HfZrO4 (Pc), F on O's site next to Ti on Hf's site, polar orthorhombic phase, Hf and Zr in alternate (001) planes, charge +2, spin 1/2, on the O site with 1 Hf and 2 Zr at a mean 2.11 Å, about C1 symmetry, nucleus: Ti with 6 O at 1.88 to 2.11 Å and 1 F at 2.44 Å, part of the defect, 2.1 Å from the atom with the most spin; r2SCAN on HSE06 geometries (remark: transition-metal guests' couplings missed their lab check; much of the isotropic part may be the PAW potential's error; the orbital term is left out, and may be large; in a test radical the isotropic part was over 25% off the all-electron value); isotropic ⁴⁷Ti hyperfine coupling a 6.55 MHz
MgO, Ti(Mg)-Li(Mg) complex, charge 0, spin 1/2, about Cs symmetry, nucleus: Ti with 6 O at 1.97 to 2.13 Å, part of the defect and with the most spin; DD-PBE0 on HSE06 geometries (remark: transition-metal guests' couplings missed their lab check; much of the isotropic part may be the PAW potential's error; the orbital term is left out, and may be large); isotropic ⁴⁷Ti hyperfine coupling a 45.2 MHz
tetragonal SrTiO3, Au(Ti), charge 0, spin 1/2, about C1 symmetry, nucleus: Ti with 6 O at 1.83 to 2.02 Å, 3.95 Å from the atom with the most spin; HSE06 (remark: hardly checked against measurements for such a metal; this charge is never the stable one; some of the distortion may be the host's own); isotropic ⁴⁷Ti hyperfine coupling a -12.6 MHz; axial ⁴⁷Ti hyperfine coupling b (A∥ = a + 2b) -2.23 MHz
monoclinic HfO2 (P21/c), N(i)-Ti(Hf) complex, charge +2, spin 1/2, about C1 symmetry, nucleus: Ti with 7 O at 1.88 to 2.22 Å and 1 N at 2.59 Å, part of the defect, 2.59 Å from the atom with the most spin; r2SCAN on HSE06 geometries (remark: transition-metal guests' couplings missed their lab check; in a test radical the isotropic part was over 25% off the all-electron value); isotropic ⁴⁷Ti hyperfine coupling a -3.08 MHz; axial ⁴⁷Ti hyperfine coupling b (A∥ = a + 2b) -0.36 MHz
rutile TiO2 (P42/mnm), Ta(Ti), charge 0, spin 1/2, about C2v symmetry, nucleus: Ti with 6 O at 1.86 to 2.03 Å, 2.86 Å from the atom with the most spin, the higher in isotropic coupling's size of 2 such; r2SCAN on HSE06 geometries (remark: hardly checked against measurements for such a metal; the defect's images may have set the spin's place; much of the isotropic part may be the PAW potential's error; the orbital term is left out, and may be large; in a test radical the isotropic part was over 25% off the all-electron value); isotropic ⁴⁷Ti hyperfine coupling a 1.28 MHz
AlN, Y(Al)-Ti(Al) complex, charge -1, spin 1, about Cs symmetry, nucleus: Ti with 5 N at 2.04 to 2.69 Å, part of the defect and with the most spin; HSE06 (remark: transition-metal guests' couplings missed their lab check; much of the isotropic part may be the PAW potential's error; the orbital term is left out, and may be large); isotropic ⁴⁷Ti hyperfine coupling a 30.2 MHz
C-type Y2O3, Ti(Y), charge 0, spin 1/2, on the Y site with 6 O at a mean 2.28 Å, about S6 symmetry, nucleus: Ti with 6 O at 2.14 to 2.16 Å, part of the defect and with the most spin; HSE06 (remark: transition-metal guests' couplings missed their lab check; much of the isotropic part may be the PAW potential's error; the orbital term is left out, and may be large); isotropic ⁴⁷Ti hyperfine coupling a 34.4 MHz
bixbyite In2O3, O(i)-Ti(In) complex, charge +2, spin 1/2, on the In site with 6 O at a mean 2.19 Å, about C1 symmetry, nucleus: Ti with 7 O at 1.91 to 2.13 Å, part of the defect, 2.13 Å from the atom with the most spin; HSE06 (remark: transition-metal guests' couplings missed their lab check); isotropic ⁴⁷Ti hyperfine coupling a 1.15 MHz; axial ⁴⁷Ti hyperfine coupling b (A∥ = a + 2b) 0.26 MHz
beta-Ga2O3, O(i)-Ti(Ga) complex, charge 0, spin 1/2, on the Ga site with 6 O at a mean 2.00 Å, about C1 symmetry, nucleus: Ti with 7 O at 1.92 to 2.22 Å, part of the defect, 1.93 Å from the atom with the most spin; r2SCAN on HSE06 geometries (remark: transition-metal guests' couplings missed their lab check; this charge is never the stable one; in a test radical the isotropic part was over 25% off the all-electron value); isotropic ⁴⁷Ti hyperfine coupling a 7.32 MHz; axial ⁴⁷Ti hyperfine coupling b (A∥ = a + 2b) -0.28 MHz